Simulation summary

Calculations on a (0001) film of NbAu4 (about 12 Å thick ({111} on the underlying cubic axes), with Ni for the outermost Au) with PBEsol+SOC yield an electron work function of 4.92 eV.